trigonal Hg5STe5Zn [P3m1] by Stillinger-Weber (force field) => G_Hill 16.30 GPa, modulus of elasticity (Hill average) 43.90 GPa, elastic constant C11 72.71 GPa, elastic constant C12 38.54 GPa, elastic constant C13 33.71 GPa, elastic constant C33 71.89 GPa
tetragonal AuFe [P4/mmm] by PET-OMat-S (machine-learned potential) => G_Hill 39.69 GPa, modulus of elasticity (Hill average) 108.5 GPa, elastic constant C11 178.1 GPa, elastic constant C12 105.7 GPa, elastic constant C13 120.2 GPa, elastic constant C33 175.4 GPa
monoclinic Au2NiPd3Sn8 [Pm] by PET-OMat-S (machine-learned potential) => G_Hill 23.62 GPa, modulus of elasticity (Hill average) 64.34 GPa, polycrystalline Poisson's ratio ν (Hill average) 0.362, isotropic aggregate VP 3.438 km s⁻¹, transverse wave speed cT in a polycrystalline solid 1.599 km s⁻¹, θD^el 191.0 K
monoclinic LaSi2SrZn2 [C2/m] by PET-OMat-S (machine-learned potential) => G_Hill 46.12 GPa, modulus of elasticity (Hill average) 110.8 GPa, highest Gamma-point phonon wavenumber of the calculated cell 312.6 cm^-1, energy difference ΔE with respect to the P-3m1 ordered configuration 15.50 meV per atom, polycrystalline Poisson's ratio ν (Hill average) 0.201, isotropic aggregate VP 5.012 km s⁻¹